DFT results

Q: What does B3LYP-D4/C-PCM with 12 explicit outer waters give for [Cr(OH)3(H2O)3]⁰(aq) (octahedrally coordinated, quartet spin state)?
A: The mean bond length from Cr to hydroxide is 1.950 Å, the mean bond length from Cr to water is 2.078 Å, the mean number of hydrogen bonds donated to the outer waters is 8 and the mean number of hydrogen bonds accepted from the outer waters is 6.7.

Task: estimate the B3LYP-D4/C-PCM with 12 explicit outer waters result for [Cr(OH)(H2O)4]+ (solvent: water) (square pyramidal, quintet).
Answer: mean bond length from Cr to hydroxide 1.998 Å, mean bond length from Cr to water 2.173 Å, mean number of hydrogen bonds donated to the outer waters 8 and mean number of hydrogen bonds accepted from the outer waters 3.5

Task: estimate the B3LYP-D4/C-PCM with 12 explicit outer waters result for aqueous [Cr(OH)2(H2O)3] (square pyramidal, quintet).
Answer: mean bond length from Cr to hydroxide 2.024 Å, mean bond length from Cr to water 2.225 Å, number of hydrogen bonds donated to the outer waters 8 and number of hydrogen bonds accepted from the outer waters 6

Task: estimate the B3LYP-D4/C-PCM with 12 explicit outer waters result for aqueous [Cr(OH)(H2O)5]²⁺ (octahedral, quartet).
Answer: mean bond length from Cr to hydroxide 1.924 Å, mean bond length from Cr to water 2.020 Å, mean number of hydrogen bonds donated to the outer waters 11 and mean number of hydrogen bonds accepted from the outer waters 3.3